1. amorphous InGaZnO₄ (a-InGaZnO₄), O atom (neighbours Zn at 1.85 Å (which has 4 O), Zn at 1.98 Å (4 O), Zn at 2.00 Å (4 O), In at 2.26 Å (6 O); 2.45 Å from the defect) at interstitial H (charge 0; as H on metal; nearest metals Zn at 1.8 Å, Zn at 2.4 Å, Ga at 2.4 Å, In at 2.5 Å and In at 2.9 Å): LAK on r2SCAN geometries (remark: a learned potential made the glass; this form is never the stable one in HSE06) isotropic ¹⁷O hyperfine coupling -29.9 MHz, principal ¹⁷O hyperfine value (smallest in size) -13.9 MHz, principal ¹⁷O hyperfine value (middle in size) -14.1 MHz, principal ¹⁷O hyperfine value (largest in size) -61.8 MHz
2. α-cristobalite SiO2(101) with 4.9 single silanols per nm², etch step (*NH)2(*O)SiF + CH3F(g) → (*NH)(*O)SiF2 + *NH(CH3) (CH3F breaking the Si-N back bond; NH in place of two of the site's O neighbours), 1.63 nm² cell: transition-state theory on rev-vdW-DF2//r2SCAN+rVV10 (remark: r2SCAN+rVV10 missed its lab check on barriers; a lower path may exist) log10 of the rate of crossing the barrier in s⁻¹ (from the gas at 1 Torr, per free site, 25 °C) -40.7, log10 of the rate of crossing the barrier in s⁻¹ (from the gas at 1 Torr, per free site, 250 °C) -22.6, log10 of the rate of crossing the barrier in s⁻¹ (from the gas at 1 Torr, per free site, 600 °C) -12.8, log10 of the rate constant of crossing the barrier in s⁻¹ (from the adsorbed state, 25 °C) -37.5, log10 of the rate constant of crossing the barrier in s⁻¹ (from the adsorbed state, 250 °C) -16.7, log10 of the rate constant of crossing the barrier in s⁻¹ (from the adsorbed state, 600 °C) -5.6